Computed values

Ag4Al [I4/m], (110) surface, 4.5 Å film
functional: DFT-HSE06
remark: doubtful: it includes the strain energy of another functional's geometry
γ_surf: 1.02 J/m2

zirconium ruthenium silicide Zr3Ru2Si4 [C2/m], (010) surface, 8.0 Å slab
functional: DFT-PBEsol
γ_surf: 2.27 J/m2

La6IrCo [R-3], (10-10) surface, 7.8 Å film
functional: DFT-r2SCAN
γ_surf: 0.60 J/m2

cesium barium iridium hydride CsBaIrH6 [F-43m], (110) surface, 8.8 Å slab
functional: DFT-HSE06
γ_surf: 0.24 J/m2

beta-PbO2 [P42/mnm], (100) surface, 12.5 Å film
functional: MS2
remark: doubtful: it includes the strain energy of another functional's geometry
γ_surf: 0.94 J/m2

Sr-Pd-Al compound Sr2PdAl [R3m], (11-20) surface, 4.4 Å slab
functional: PET-OMat-S (machine-learned potential)
γ_surf: 0.53 J/m2

calcium zinc germanide CaZnGe [P-6m2], (11-20) surface, 4.2 Å slab
functional: DFT-r2SCAN
remark: doubtful: it includes the strain energy of another functional's geometry
γ_surf: 1.06 J/m2

scandium selenide Sc2Se [Pnma], (100) surface, 14.4 Å slab
functional: HSE12
remark: doubtful: it includes the strain energy of another functional's geometry
γ_surf: 0.86 J/m2